First-principles data

When CsZnScTe$_{3}$ (Cmcm) is calculated with r2SCAN+rVV10, the electron density of states mass is 2.0 m_e, the effective density of conduction states at 300 K is 7.1e+19 per cm³, the distance to the next conduction band is 0.04 eV, the hole mass is 0.39 m_e, the hole density of states mass is 0.66 m_e and the effective density of valence states at 300 K is 1.4e+19 per cm³.
We ran r2SCAN+rVV10 on Tl2TcBrCl6 (P1) and found that its electron density of states mass is 2.8 m_e, its effective density of conduction states at 300 K is 1.2e+20 per cm³, its distance to the next conduction band of its spin is 1.84 eV, its distance to the conduction bottom of the other spin is 0.84 eV, its hole mass is 4.6 m_e and its hole density of states mass is 4.3 m_e.
When AgMg$_{2}$InSe$_{4}$ (I-42m) is calculated with r2SCAN+rVV10, the electron density of states mass is 0.17 m_e, the effective density of conduction states at 300 K is 1.8e+18 per cm³, the distance to the next conduction band is 1.58 eV, the hole mass is 1.1 m_e, the hole density of states mass is 2.9 m_e and the effective density of valence states at 300 K is 1.3e+20 per cm³.
When NH$_{4}$(HF)$_{7}$F (P2$_{1}$/c) is calculated with r2SCAN+rVV10, the electron density of states mass is 0.60 m_e, the effective density of conduction states at 300 K is 1.2e+19 per cm³, the distance to the next conduction band is 0.63 eV, the hole density of states mass is 33 m_e, the effective density of valence states at 300 K is 4.9e+21 per cm³ and the distance to the next valence band is 0.00 eV.
When gamma′-V2O5 (Pnma) is calculated with DFT-r2SCAN, the electron density of states mass is 3.5 m_e, the effective density of conduction states at 300 K is 1.6e+20 per cm³, the distance to the next conduction band is 0.00 eV, the hole mass is 2.6 m_e, the hole density of states mass is 4.1 m_e and the effective density of valence states at 300 K is 2.1e+20 per cm³.
When TlGdS$_{2}$ (R-3m) is calculated with r2SCAN+rVV10, the electron density of states mass is 3.2 m_e, the effective density of conduction states at 300 K is 1.4e+20 per cm³, the distance to the next conduction band of its spin is 0.03 eV, the hole mass is 0.40 m_e, the hole density of states mass is 0.44 m_e and the effective density of valence states at 300 K is 7.3e+18 per cm³.
We ran DFT-r2SCAN on CaTe$_{2}$O$_{5}$ (Pbcn) and found that its electron density of states mass is 1.1 m_e, its effective density of conduction states at 300 K is 2.9e+19 per cm³, its distance to the next conduction band is 0.42 eV, its hole mass is 1.0 m_e, its hole density of states mass is 1.4 m_e and its effective density of valence states at 300 K is 4.1e+19 per cm³.
When TlHoGeCl$_{6}$ (P312) is calculated with r2SCAN+rVV10, the electron density of states mass is 3.9 m_e, the effective density of conduction states at 300 K is 2e+20 per cm³, the distance to the next conduction band is 0.16 eV, the hole mass is 2.1 m_e, the hole density of states mass is 2.0 m_e and the effective density of valence states at 300 K is 7.1e+19 per cm³.
We ran r2SCAN+U on Na$_{3}$MnF$_{7}$ (Cm) and found that its electron density of states mass is 4.9 m_e, its effective density of conduction states at 300 K is 2.7e+20 per cm³, its distance to the next conduction band of its spin is 0.17 eV, its distance to the conduction bottom of the other spin is 0.86 eV, its hole mass is 34 m_e and its hole density of states mass is 28 m_e.
We ran r2SCAN+rVV10 on Ba2MnAlS5 (Cmc21) and found that its electron density of states mass is 3.4 m_e, its effective density of conduction states at 300 K is 1.6e+20 per cm³, its distance to the next conduction band of its spin is 1.22 eV, its hole mass is 2.1 m_e, its hole density of states mass is 4.4 m_e and its effective density of valence states at 300 K is 2.3e+20 per cm³.
We ran r2SCAN+rVV10 on Tl$_{2}$CdPuSe$_{4}$ (P2/m) and found that its electron density of states mass is 5.7 m_e, its effective density of conduction states at 300 K is 3.4e+20 per cm³, its distance to the next conduction band of its spin is 0.02 eV, its hole mass is 0.63 m_e, its hole density of states mass is 1.4 m_e and its effective density of valence states at 300 K is 4.4e+19 per cm³.
When BaU$_{2}$S$_{5}$ (P2$_{1}$/c) is calculated with DFT-r2SCAN, the electron density of states mass is 8.2 m_e, the effective density of conduction states at 300 K is 5.9e+20 per cm³, the distance to the next conduction band of its spin is 0.00 eV, the distance to the conduction bottom of the other spin is 0.83 eV, the hole mass is 10 m_e and the hole density of states mass is 4.6 m_e.
When Ti$_{2}$Pt$_{2}$SnGe (Pm) is calculated with DFT-r2SCAN, the electron density of states mass is 1.4 m_e, the effective density of conduction states at 300 K is 4e+19 per cm³, the distance to the next conduction band is 0.00 eV, the hole mass is 1.2 m_e, the hole density of states mass is 3.4 m_e and the effective density of valence states at 300 K is 1.6e+20 per cm³.
When KHoMo$_{2}$O$_{8}$ (Pbcn) is calculated with DFT-r2SCAN, the electron density of states mass is 4.0 m_e, the effective density of conduction states at 300 K is 2e+20 per cm³, the distance to the next conduction band is 0.00 eV, the hole mass is 3.7 m_e, the hole density of states mass is 6.8 m_e and the effective density of valence states at 300 K is 4.4e+20 per cm³.
We ran DFT-r2SCAN on BaB2S4 (Cccm) and found that its electron density of states mass is 0.64 m_e, its effective density of conduction states at 300 K is 1.3e+19 per cm³, its distance to the next conduction band is 0.96 eV, its hole mass is 0.97 m_e, its hole density of states mass is 1.9 m_e and its effective density of valence states at 300 K is 6.6e+19 per cm³.
We ran DFT-r2SCAN on Fr2RbCuF6 (Fm-3m) and found that its electron density of states mass is 39 m_e, its effective density of conduction states at 300 K is 6e+21 per cm³, its distance to the next conduction band of its spin is 0.00 eV, its hole density of states mass is 41 m_e, its effective density of valence states at 300 K is 6.6e+21 per cm³ and its distance to the next valence band of its spin is 0.00 eV.